cubic perovskite OsBaO3 was studied in DFT (PBEsol), where its volume equals 12.7 Å³/atom.
The (10-13) surface plane of CdZr2O (space group P63/mmc, No. 194) was studied in r2SCAN meta-GGA, where its surface energy equals 1.34 J/m2.
Al3CuLa4O12 (space group C2/c, No. 15) was studied in HSE06 hybrid DFT, where its theoretical band gap equals 2.51 eV.
The (0001) surface plane of AgCuPd2 (space group R-3m, No. 166) was studied in r2SCAN meta-GGA, where its adsorption energy of O by r2SCAN equals 1.36 eV, its adsorption energy of OH by r2SCAN equals 0.62 eV and its adsorption energy of O less that of OH by r2SCAN equals 0.74 eV.